DFT results

MgMn3O12Y4 [P-1]
functional: HSE06
calculated band gap E_g: 1.66 eV

BiCsS2 [R-3m]
functional: HSE06
calculated band gap E_g: 1.96 eV
lab value: BiCsS2 (γ): band gap 1.1 eV

C5H6BrNO4S [P21/c]
functional: HSE06
calculated band gap E_g: 4.31 eV

Rb2Se3TeY2 [P3m1]
functional: HSE06
calculated band gap E_g: 1.99 eV